DFT results

- clean amorphous InGaZnO₄ surface, W atom (bonded to 6 F, and to O of the surface) of intact adsorbed WF6, adsorbed at an areal density of 0.86/nm²: r2SCAN on r2SCAN+rVV10 geometries (remark: one small patch, and a learned potential made the glass; partly dissociated, with a bond stretched by over 18%; a bond of the surface opens; less sure, as electrons probably drifted into a level that the hole pulls down) Bader charge of W (with the core hole, counting its charge) 3.15 e, adsorbate's gain of Bader electrons with the core hole (which overstates the charge transfer) 0.50
- α-cristobalite SiO₂(101) at a hydroxyl coverage of 4.9 nm⁻² (one OH per silanol Si), reaction O-AlBr2* + H → O-AlBr* + HBr (ligand's removal by a hydrogen atom; following O-H* + AlBr3 → O-AlBr2* + HBr; the grafted Al is bonded to one O and one OH of the surface), 1.63 nm² supercell: transition-state theory on rev-vdW-DF2//r2SCAN+rVV10 (remark: not checked against measurements; the products lie above the transition state) log10 of the rate of crossing the barrier in s⁻¹ (from the gas at 1 Torr, per free site, 100 °C) -0.8, log10 of the rate of crossing the barrier in s⁻¹ (from the gas at 1 Torr, per free site, 200 °C) 0.4, log10 of the rate of crossing the barrier in s⁻¹ (from the gas at 1 Torr, per free site, 300 °C) 1.2, log10 of the rate of crossing the barrier in s⁻¹ (from the gas at 1 Torr, per free site, 400 °C) 1.8